Simulation summary

## GeAs$_2$Se$_4$ [R$\bar{3}$m]
DD-RSH-CAM with spin-orbit coupling results
computed DD-RSH-CAM direct–fundamental gap difference E$_g$,dir − E$_g$: 0.06 eV

## RbAlI3 [P21/c], (101) surface
r2SCAN+rVV10 results
surface energy: 0.2 J m⁻²

## perovskite YGaO$_3$
DD-r2SCANH with spin-orbit coupling results
offset of the lowest direct gap above the band gap computed with DD-r²SCANH: 0.00 eV

## Sr2W2N5 [C2/m]
DFT-r2SCAN results
ρ: 7.27 g/cm³
decomposition energy ΔE$_d$ (compound minus competing phases): 49 meV per atom
energy of cohesion: 5.75 eV/atom
density of states at the Fermi energy: 0.13 per eV per atom

## Ba$_5$V$_3$O$_{12}$F apatite
r2SCAN+rVV10 results
ρ: 4.77 g/cm³
decomposition energy ΔE$_d$ (compound minus competing phases): 11 meV per atom
energy of cohesion: 6.17 eV/atom

## Mg$_8$Pd$_{40}$Sb$_7$P [I4/mmm]
DFT-r2SCAN results
modulus of rigidity (G): 52 GPa
E: 140 GPa

## Na$_2$Zn$_{11}$Mo$_{12}$O$_{48}$ [P1]
r2SCAN+U results
ρ: 4.23 g/cm³
decomposition energy ΔE$_d$ (compound minus competing phases): 12 meV per atom

## Ta2Ir3B5 [Cmcm]
DFT-r2SCAN results
E$_{form}$: -0.3 eV/atom